Formula, Symmetry, Functional, Result
TiCuAg, P4/nmm, r²SCAN, reflectivity at 450 nm 56 %; reflectivity at 550 nm 69 %; reflectivity at 633 nm 69 %; reflectivity at 650 nm 69 %
CoFeRhS4, #91, r²SCAN, modulus of rigidity (G) 43.8 GPa; elastic modulus (E) 112 GPa; Poisson ratio (ν) 0.28; theoretical density 4.83 g cm⁻³; inverse volume compressibility 86.3 GPa; universal anisotropy factor AU 0.01
GeV4Te4S4, F-43m, r²SCAN, modulus of rigidity (G) 28.5 GPa; elastic modulus (E) 69.3 GPa; Poisson ratio (ν) 0.21; theoretical density 4.86 g cm⁻³; inverse volume compressibility 40.4 GPa; universal anisotropy factor AU 0.41
AgMn(PO4)2, #12, HSE06, theoretical minimum direct energy gap 1.77 eV
C18H10S2, #14, r2SCAN+rVV10, number of electrons in occupied 2p states per C atom 3.1; number of electrons in occupied 1s states per H atom 0.7; H 1s-band center vs. VBM (occupied states) -6.42 eV; number of electrons in occupied 3p states per S atom 4.0; S 3p-band center vs. VBM (occupied states) -4.03 eV
EuTc(PO4)2, #12, r²SCAN, mean atomic volume 12.7 A^3/atom
Cd4MnTe5, #82, r2SCAN+rVV10, enthalpy of formation -0.52 eV per atom
Sc9C2Bi3, #164, r²SCAN, electric field gradient (EFG) Vzz at carbon nuclei -0.03 ×10²¹ V/m²